Calculated properties

formula & space group & theory & ΔE(VB1–VB2) [eV] \\
\hline
BaIn2Te4 & P4/nbm & r2SCAN+rVV10 & 0.00 \\
SrBiSe2F & P4/nmm & r2SCAN+rVV10 & 0.00 \\
CdInPSe & No. 160 & r2SCAN+rVV10 & 0.00 \\
Na3LiTl4Br8 & R-3m & r2SCAN+rVV10 & 0.47 \\